DFT results

the Σ29 (520)[001] symmetric tilt grain boundary in CsCl-type RuAl; r2SCAN (remark: not checked against measurements; a lower structure may exist); grain boundary formation energy 1.417 J m⁻²; area-normalised excess volume 0.29 Å
Σ25 (430)[001] symmetric tilt grain boundary in rock-salt MgO; HSE06 (remark: not checked against measurements; may depend on the cell's size); σGB (grain boundary energy) 1.515 J m⁻²
(301)/[010] symmetric tilt GB of rutile TiO₂; r2SCAN (remark: not checked against measurements; may depend on the cell's size); σGB (grain boundary energy) 0.169 J m⁻²; excess volume normalized by grain boundary area 0.14 Å
Σ37 (610)[001] symmetric tilt grain boundary in bcc W; RPBE (remark: the same calculation in r2SCAN missed its lab check); σGB (grain boundary energy) 2.142 J m⁻²
the (10-11)[1-210] symmetric tilt grain boundary in hcp Re; RPBE (remark: the same calculation in r2SCAN missed its lab check); σGB (grain boundary energy) 0.348 J m⁻²
Σ41 (338)[1-10] symmetric tilt grain boundary in bcc Nb; r2SCAN (remark: this method missed its lab check); grain boundary formation energy 0.932 J m⁻²; area-normalised excess volume 0.19 Å
hcp-Hf symmetric tilt GB, GB plane (224̄1), tilt axis [11̄00]; RPBE (remark: the same calculation in r2SCAN missed its lab check; may depend on the cell's size); σGB (grain boundary energy) 0.681 J m⁻²
the Σ3 (55-1)/(117)[1-10] asymmetric tilt grain boundary in fluorite CoSi2; r2SCAN (remark: not checked against measurements; may depend on the cell's size); grain boundary formation energy 1.213 J m⁻²; area-normalised excess volume 0.23 Å
the Σ51 (551)[1-10] symmetric tilt grain boundary in diamond-cubic Ge; r2SCAN (remark: not checked against measurements); σGB (grain boundary energy) 0.410 J m⁻²; excess volume normalized by grain boundary area 0.04 Å
asymmetric 50.1° grain boundary (2 -3 0)/(-2 8 -7) (Σ39) in CsCl-type NiAl; r2SCAN (remark: not checked against measurements); grain boundary formation energy 1.35 J m⁻²
hcp Os (202̄3)[12̄10] symmetric tilt boundary; r2SCAN (remark: this method missed its lab check); grain boundary formation energy 2.248 J m⁻²; area-normalised excess volume 0.31 Å
Σ97 (978)[11-2] symmetric tilt grain boundary in bcc Mo; PBEsol (remark: the same calculation in r2SCAN missed its lab check); σGB (grain boundary energy) 2.073 J m⁻²
Σ5 (210)[001] symmetric tilt grain boundary in C11b MoSi2; RPBE (remark: not checked against measurements); σGB (grain boundary energy) 1.555 J m⁻²
the Σ13 (510)[001] symmetric tilt grain boundary in CsCl-type IrAl; PBEsol (remark: not checked against measurements); σGB (grain boundary energy) 1.258 J m⁻²
Σ9 [11̄0] (11 11 1̄)//(1̄1̄1) asymmetrical tilt boundary in FCC Ir; RPBE (remark: the same calculation in r2SCAN missed its lab check); σGB (grain boundary energy) 1.368 J m⁻²
Σ43 (335)[1-10] symmetric tilt grain boundary in diamond-cubic Si; r2SCAN (remark: not checked against measurements; may depend on the cell's size); σGB (grain boundary energy) 0.394 J m⁻²; excess volume normalized by grain boundary area 0.27 Å